DFT results

DFT-LDA gives 2H-WS2 a lowest optical phonon frequency at Γ (imaginary shown as negative) of 33.56 cm⁻¹.